First-principles data

At the r²SCAN molecular dynamics level, the Te primary knock-on atom (PKA) in antimony telluride (tetradymite structure, PKA bonded to 6 Sb, 140-atom supercell at 0 K, r2SCAN+rVV10 lattice, recoil about 3° off a bond axis, pointing toward that neighbour, 3° from the nearest bond direction, 132° from the c axis, impact parameter 0.2 Å with the Sb atom 3.2 Å ahead, single trajectory at 9.09 eV recoil energy) shows a time of maximum potential energy of 229.1 fs, a distance between the recoiling atom and its original site at the time of maximum PE of 0.57 Å, a closest approach between any two antimony atoms in the cell of 3.55 Å, a minimum Sb–Te pair separation r_min attained in the simulation box of 2.14 Å and a closest approach between any two tellurium atoms in the cell of 2.36 Å. According to r²SCAN molecular dynamics, the Ga primary knock-on atom (PKA) in hexagonal gallium nitride (#186) (wurtzite phase, primary knock-on atom with 4 N nearest neighbors, 192-atom simulation cell, T = 0 K, initial velocity toward one of them ~3° off the bond, 3° from the vector to a nearest neighbor and 108° from the c-axis, aimed 0.1 Å wide of the N atom 1.9 Å ahead, one 27.1 eV recoil event) has a time of maximum potential energy of 103.2 fs, a distance between the recoiling atom and its original site at the time of maximum PE of 2.41 Å, a closest approach between any two gallium atoms in the cell of 2.07 Å, a minimum Ga–N pair separation r_min attained in the simulation box of 1.42 Å and a closest approach between any two nitrogen atoms in the cell of 1.18 Å.